{"compound": "hexagonal xenon (Xe)", "space_group": "P63/mmc, hexagonal", "method": "HSE06+D3", "average volume per atom [A^3/atom]": 72.3}
{"compound": "MgPb3Se2Te2", "space_group": "R3m", "system": "-1% biaxial strain in the (10-10) plane", "method": "HSE06", "average volume per atom [A^3/atom]": 29.3}
{"compound": "Ta5Rh", "space_group": "Cmmm", "system": "+3% uniaxial strain along [100]", "method": "r2SCAN", "maximum first-shell Ta–neighbour separation r_max [angstrom]": 3.375, "mean lateral strain ε_lat [%]": -1.090}
{"compound": "rhombohedral Co1 Cu1 O6 Y2", "space_group": "R-3, rhombohedral", "method": "r2SCAN", "ΔH_f [eV/atom]": -2.45}
{"compound": "AsS", "space_group": "Fm-3m", "system": "at 4.5 GPa", "method": "LDA", "remark": "doubtful: it includes the strain energy of another functional's geometry", "enthalpy relative to the C2/c phase [meV atom⁻¹]": 91.89}
{"compound": "tetragonal Ba2 O6 Sn1 Ti1", "space_group": "P4/mmm, tetragonal", "method": "PBEsol", "remark": "doubtful", "hole effective mass m_h* harmonically averaged over directions [m0]": 1.097}
{"compound": "orthorhombic Al2 Co6 Fe3 In1", "space_group": "Immm, orthorhombic", "method": "PBEsol+DMFT", "largest lasting magnetic moment of any d shell in the paramagnetic regime [μB]": 2.564, "max. d-shell μ_inst [μB]": 2.771}
{"compound": "trigonal Ca1 Sn2 Te3", "space_group": "P-3m1, trigonal", "method": "PET-OMat-S (machine-learned potential)", "ΔH_f [eV/atom]": -0.72}
{"compound": "MnFe3Ni8", "space_group": "Fmmm", "method": "WC", "DOS within ~0.4 eV of E_F [states/eV per atom]": 0.960, "electron spin polarization in an energy window around E_F [%]": -34.30, "largest local spin magnetic moment μ_spin [μB]": 2.913}
{"compound": "TiAl2", "space_group": "Pmmn", "system": "-1.5% biaxial strain in the (001) plane", "method": "r2SCAN", "maximum first-shell Ti–neighbour separation r_max [angstrom]": 3.038, "strain component in the direction normal to (001) [%]": 0.903}
{"compound": "tetragonal manganese aluminum (MnAl)", "space_group": "P4/mmm, tetragonal", "system": "uud state", "method": "LDA", "net magnetization [μB/atom]": 0.28}
{"compound": "tetragonal B1 Li1 Se2", "space_group": "I-42d, tetragonal", "system": "-0.5% [001] uniaxial strain", "method": "MS0", "effective mass of electrons [m0]": 0.41}